First-principles data

| crystal | space group | case | theory | remark | result |
|---|---|---|---|---|---|
| Hg₇SeTe₆ | Cm | neutral vacant Hg site (site 3 of 7), supercell size: 42 atoms | DFT (r2SCAN) | - | mean outward shift of the defect site's first shell of neighbours -0.270 Å; largest shift of a host atom 0.293 Å |
| PdSnS4 | P2/m | - | HSE06+D3 | - | mean spacing of the layers 5.669 Å |
| SrCa₅Ag₆ | P2/m | neutral Sr on the Ca site (site 2 of 3), supercell size: 24 atoms | DFT (r2SCAN) | - | mean outward shift of the defect site's first shell of neighbours 0.052 Å; largest shift of a host atom 0.101 Å |
| Y₄Au₃Zn | P4/mmm | Sn-for-Zn substitution, 1 out of 4 | DFT-PBEsol | - | substitution energy -0.73 eV |
| Hf₃ZrCN₃ | Pm3̄m | neutral O in an interstitial position, supercell size: 32 atoms | DFT (r2SCAN) | - | density of states within about 0.4 eV of the Fermi level 0.223 states/eV per atom |
| (101)-oriented PtIn₂ surface | I4/mcm | film thickness 8.5 Å | AM05 | doubtful: it includes the strain energy of another functional's geometry | surface energy 0.97 J/m² |
| NbAsSe₅ | - | Ta-for-Nb substitution in a sheet, 1 out of 4 | r2SCAN+rVV10 | - | density of states within about 0.4 eV of the Fermi level 0.328 states/eV per atom |
| TiWMoAl | F4̄3m | - | optB86b-vdW | - | density of states within about 0.4 eV of the Fermi level 0.912 states/eV per atom |
| La2AsSe | I41/amd | (001) surface, 9.1 Å film | PET-OMAD-S (machine-learned potential) | - | surface energy 0.54 J/m² |
| SrLa₂Bi₉ | P4/mmm | Ge-for-Bi substitution (site 2 of 4), 1 out of 18 | DFT (r2SCAN) | - | density of states within about 0.4 eV of the Fermi level 0.528 states/eV per atom |
| TaTi₄Pt₃ | Cmmm | - | vdW-DF3-opt2 | - | calculated band gap 0.00 eV |
| Cu₃Al₄ | R3̄m | - | PET-OMat-S (machine-learned potential) | - | elastic constant C44 46.02 GPa; Poisson's ratio (Hill average) 0.316 |
| Ti₃Cu₂Al | P4/mmm | neutral vacant Al site, 24-atom cell, μi = μi(pure element) | AM05 | doubtful: it includes the strain energy of another functional's geometry | defect formation energy 3.51 eV |
| Sn₂Se₃ | R3̄m | neutral vacant Sn site, 35-atom host supercell, Sn-rich regime | r2SCAN+D3(BJ) | - | defect formation energy 1.09 eV |
| (112̄0)-oriented HgInPSe surface | R3m | film thickness 12.6 Å | BEEF-vdW | doubtful: it includes the strain energy of another functional's geometry | surface energy 0.37 J/m² |
| FeGe5N6O3 | P1 | close pair | DFT-PBEsol | - | net spin moment of the cell 8 μB; largest spin moment on one atom 2.920 μB; interaction energy of the pair (negative for attraction) -0.398 eV |